Computed values

rock salt ZnO with Cd on 8.33% of the cation sites, stress-free, one quasi-random Zn44Cd4O48 cell | r2SCAN+rVV10 | mean Zn charge state from Bader partitioning, positive for electron loss: 1.33 e | mean Cd charge state from Bader partitioning, positive for electron loss: 1.27 e | mean O charge state from Bader partitioning, positive for electron loss: -1.33 e
wurtzite-type ZnO with cadmium substituted on 16.7% of the cation sites, fully relaxed Zn₄₀Cd₈O₄₈ supercell, one special quasi-random structure | r2SCAN+rVV10 | mean Zn charge state from Bader partitioning, positive for electron loss: 1.29 e | mean Cd charge state from Bader partitioning, positive for electron loss: 1.21 e | mean O charge state from Bader partitioning, positive for electron loss: -1.27 e
layered hexagonal (held flat) ZnO with Be on 4.17% of the cation sites, stress-free, one quasi-random Zn46Be2O48 cell | r2SCAN+rVV10 | mean Zn charge state from Bader partitioning, positive for electron loss: 1.31 e | mean Be charge state from Bader partitioning, positive for electron loss: 1.77 e | mean O charge state from Bader partitioning, positive for electron loss: -1.33 e
wurtzite-type ZnO with beryllium substituted on 8.33% of the cation sites, (0001) film, ε_xx = ε_yy = +2%, single SQS cell (Zn₄₄Be₄O₄₈) | r2SCAN+rVV10 | mean Zn charge state from Bader partitioning, positive for electron loss: 1.29 e | mean Be charge state from Bader partitioning, positive for electron loss: 1.77 e | mean O charge state from Bader partitioning, positive for electron loss: -1.33 e
P21/c Hf₀.₅Zr₀.₅O₂ with 3.12% of the cations replaced by Zn, charge-balanced by O vacancies at 1.56% site concentration, film constrained in plane to the (111) net of the polar phase, biaxially strained by 0%, own lowest-energy orientation, alloy modeled by one Zr₁₆Hf₁₅ZnO₆₃ SQS | r2SCAN+rVV10 (remark: the monoclinic phase is strongly distorted) | mean Zn charge state from Bader partitioning, positive for electron loss: 1.37 e | mean Hf charge state from Bader partitioning, positive for electron loss: 2.73 e | mean Zr charge state from Bader partitioning, positive for electron loss: 2.69 e | mean O charge state from Bader partitioning, positive for electron loss: -1.35 e
wurtzite ZnO with Sr on 25% of the cation sites, stress-free, one quasi-random Zn36Sr12O48 cell | r2SCAN+rVV10 | mean Zn charge state from Bader partitioning, positive for electron loss: 1.26 e | mean Sr charge state from Bader partitioning, positive for electron loss: 1.55 e | mean O charge state from Bader partitioning, positive for electron loss: -1.33 e
wurtzite-type Zn₀.₆₇Mg₀.₃₃O containing Y at 12.5% of cation sites and charge-balancing cation vacancies at 6.25% of cation sites, fully relaxed Zn₂₃Mg₁₆Y₆O₄₈ supercell, one special quasi-random structure | r2SCAN+rVV10 | mean Zn charge state from Bader partitioning, positive for electron loss: 1.27 e | mean Mg charge state from Bader partitioning, positive for electron loss: 1.74 e | mean Y charge state from Bader partitioning, positive for electron loss: 2.18 e | mean O charge state from Bader partitioning, positive for electron loss: -1.46 e
wz-ZnO:Mg (25 at.% of cations) with Mg in unbroken [0001] columns, fully relaxed Zn₃₆Mg₁₂O₄₈ supercell | r2SCAN+rVV10 | mean Zn charge state from Bader partitioning, positive for electron loss: 1.28 e | mean Mg charge state from Bader partitioning, positive for electron loss: 1.73 e | mean O charge state from Bader partitioning, positive for electron loss: -1.39 e
wurtzite-type ZnO containing Y at 8.33% of cation sites and charge-balancing cation vacancies at 4.17% of cation sites, fully relaxed Zn₄₂Y₄O₄₈ supercell, one special quasi-random structure | r2SCAN+rVV10 | mean Zn charge state from Bader partitioning, positive for electron loss: 1.28 e | mean Y charge state from Bader partitioning, positive for electron loss: 2.21 e | mean O charge state from Bader partitioning, positive for electron loss: -1.30 e
wurtzite-type Zn₀.₆₇Mg₀.₃₃O containing La at 8.33% of cation sites and charge-balancing cation vacancies at 4.17% of cation sites, fully relaxed Zn₂₆Mg₁₆La₄O₄₈ supercell, one special quasi-random structure | r2SCAN+rVV10 | mean Zn charge state from Bader partitioning, positive for electron loss: 1.27 e | mean Mg charge state from Bader partitioning, positive for electron loss: 1.73 e | mean La charge state from Bader partitioning, positive for electron loss: 2.07 e | mean O charge state from Bader partitioning, positive for electron loss: -1.44 e
wurtzite-type ZnO with calcium substituted on 41.7% of the cation sites, fully relaxed Zn₂₈Ca₂₀O₄₈ supercell, one special quasi-random structure | r2SCAN+rVV10 | mean Zn charge state from Bader partitioning, positive for electron loss: 1.26 e | mean Ca charge state from Bader partitioning, positive for electron loss: 1.53 e | mean O charge state from Bader partitioning, positive for electron loss: -1.37 e
layered hexagonal (held flat) ZnO with uncompensated vacancies on 4.17% of the O sites, fully relaxed Zn₄₈O₄₆ supercell | r2SCAN+rVV10 | mean Zn charge state from Bader partitioning, positive for electron loss: 1.25 e | mean O charge state from Bader partitioning, positive for electron loss: -1.31 e